Computed values

Task: estimate the DFT-HSE06 result for tetragonal SrGa2Bi intermetallic (P4/mmm, No. 123) (remark: doubtful).
Answer: average v_F 6.211 10⁵ m/s

Task: estimate the PET-OMAD-S (machine-learned potential) result for BaSr4O5 (C2/m).
Answer: G_H 50.55 GPa, Young's modulus (Voigt–Reuss–Hill average) 125.8 GPa, isotropic Poisson ratio (VRH) 0.245, polycrystalline longitudinal sound velocity 5.286 km s⁻¹, S-wave velocity of the polycrystalline material 3.074 km s⁻¹ and Debye temperature derived from elastic moduli 390.2 K

Q: What does DFT-HSE06 give for ZnPd2In (Fm-3m)?
A: The density of states N(E) averaged over approximately E_F ± 0.2 eV is 0.297 states/eV per atom and the average v_F is 12.07 10⁵ m/s.

Task: estimate the MACE-MPA-0 (machine-learned potential) result for trigonal ScPbIO6 (P312, No. 149).
Answer: V/N 15.4 A^3/atom

Task: estimate the DFT-r2SCAN result for tetragonal sodium bismuth selenide (Na3BiSe4) (I-42m, No. 121) (remark: without LO-TO splitting).
Answer: top zone-centre optical mode 208 1/cm

Task: estimate the PET-OMAD-S (machine-learned potential) result for Ta6Cd3Ag (Amm2).
Answer: V/N 18.2 A^3/atom

Q: What does DFT-PBEsol give for rhombohedral sodium scandium telluride (NaScTe2) (R-3m, No. 166)?
A: The C13 is 21.48 GPa, the C33 is 51.10 GPa, the C44 is 20.25 GPa, the isotropic Poisson ratio (VRH) is 0.252, the polycrystalline longitudinal sound velocity is 3.639 km s⁻¹ and the S-wave velocity of the polycrystalline material is 2.095 km s⁻¹.

Q: What does HSE06+D3 give for β-InSe (P63/mmc, No. 194)?
A: The V/N is 30.3 A^3/atom.

Task: estimate the HISS result for MgCd2HgTe4 (P-42m) (at 2 GPa) (remark: without LO-TO splitting).
Answer: top zone-centre optical mode 269 1/cm

Q: What does DFT-r2SCAN give for NbRh2Cu (P4/mmm)?
A: The V/N is 14.0 A^3/atom.

Task: estimate the mBJ result for Cs2NaIrCl6 (P-3m1) (remark: doubtful).
Answer: m_e* 2.53 m₀

Q: What does TASK give for CdAl2O4 (P-42m) (remark: doubtful)?
A: The directionally averaged hole effective mass (harmonic mean) is 4.971 m₀.

Task: estimate the DFT-r2SCAN result for orthorhombic Ga2SeTe2 (Imm2, No. 44) (+3% biaxial strain in the (001) plane, other dimensions held).
Answer: nearest-neighbor distance averaged over all atoms 2.492 Å, shortest Te nearest-neighbour distance 2.674 Å and longest Te–X distance (X = first-shell neighbor) 2.702 Å

Task: estimate the DFT-r2SCAN result for tetragonal MoRh2Al intermetallic (P4/mmm, No. 123).
Answer: bulk modulus B_0 252 GPa

Task: estimate the DFT-r2SCAN result for Sc2InAl2N5 (C2/m) (+2% biaxial strain in the (001) plane).
Answer: unit-cell parameter a 10.36 Å, b-axis lattice constant 3.169 Å, lattice constant c 7.631 Å, mass per unit volume 5.082 g cm⁻³, nearest-neighbor distance averaged over all atoms 2.075 Å and shortest N nearest-neighbour distance 2.020 Å

Task: estimate the DFT-r2SCAN result for monoclinic lutetium scandium niobium oxide (LuScNb2O8) (Cm, No. 8).
Answer: m_e* 1.10 m₀